{"compound": "indium gallium phosphide In5Ga3P8", "space_group": "Cm, No. 8", "system": "neutral O in an interstitial position, 32-atom cell, from the pure elements", "method": "HSE06", "remark": "doubtful: it includes the strain energy of another functional's geometry", "ΔEf [eV]": -1.5}